{"formula": "shorted FeCAP made of (001)-oriented Pca21 Hf0.5Zr0.5O2 and W(110) electrodes", "case": "8 cation planes thick, ordered alloy, bcc W strained to fit the film, abrupt single-domain model, polarization counted from cubic fluorite, with 1 O removed for each outermost cation at its top interface, at the top electrode", "xc": "RPBE on r²SCAN+rVV10 geometries", "remark": "the same calculation in r2SCAN+rVV10 missed its lab check; includes any change in the interface's bonding", "switching-induced shift of the electron injection barrier (P away from minus toward the electrode) [eV]": 0.93}
{"formula": "zero-bias junction of w-Al0.67Sc0.33N(0001) with Ti-terminated TiN(111) on both sides", "case": "8 cation planes thick, ordered alloy with zigzag chains of the rarer cation, at +1% biaxial strain, rock-salt TiN strained to fit the film, abrupt single-domain model", "xc": "PBEsol on r²SCAN+rVV10 geometries", "remark": "the same calculation in r2SCAN+rVV10 missed its lab check; includes any change in the interface's bonding", "switching-induced shift of the electron injection barrier (P away from minus toward the electrode) [eV]": -0.94}
{"formula": "a shorted capacitor of tetragonal (P4mm) KNbO3 (001) between SrO-ended SrMoO3(001) electrodes", "case": "17 cation planes thick, ending in NbO2, cubic perovskite SrMoO3 strained to fit the film, abrupt single-domain model", "xc": "PBEsol on r²SCAN+rVV10 geometries", "remark": "the same calculation in r2SCAN+rVV10 missed its lab check; sensitive to the k-mesh; carriers spilled into the film in r2SCAN+rVV10, so barriers and fields reflect a pinned band edge, not the interface; rough, as the potential in the film isn't linear; includes any change in the interface's bonding", "switching-induced shift of the electron injection barrier (P away from minus toward the electrode) [eV]": 0.01}
{"formula": "short-circuited Ta/o-Hf0.5Zr0.5O2/Ta heterostructure (polar Pca2_1 phase, all layers (001)-oriented)", "case": "thickness 8 cation planes, chemically ordered alloy, bcc-Ta strained in plane to the ferroelectric, atomically sharp interfaces, monodomain, polarization with respect to the cubic fluorite phase", "xc": "TASK on r²SCAN+rVV10 geometries", "remark": "the same calculation in r2SCAN+rVV10 missed its lab check; includes any change in the interface's bonding", "switching-induced shift of the electron injection barrier (P away from minus toward the electrode) [eV]": 0.39}